* InGaZnO4 in the amorphous phase, O atom (neighbours Zn at 1.90 Å (which has 4 O), Zn at 1.95 Å (3 O), Zn at 2.00 Å (4 O), Zn at 2.09 Å (5 O); 3.51 Å from the defect) at an O vacancy (charge +1; the missing O was bonded to 2 Ga and 1 Zn; nearest metals Ga at 2.3 Å, Zn at 2.7 Å, Ga at 3.2 Å, Ga at 3.3 Å and Zn at 3.5 Å): DFT (r2SCAN) (remark: not checked against measurements; a learned potential made the glass; this form is never the stable one in HSE06) ¹⁷O isotropic hyperfine coupling constant -40.9 MHz, ¹⁷O hyperfine tensor eigenvalue closest to zero -28.4 MHz, oxygen-17 principal hyperfine parameter A of intermediate magnitude -28.6 MHz, ¹⁷O hyperfine coupling A_zz (largest-magnitude principal value) -65.6 MHz